## BiInSe3, two-dimensional crystal, in-plane strain: +3%, biaxial
WC results
computed VBM–CBM gap: 0.92 eV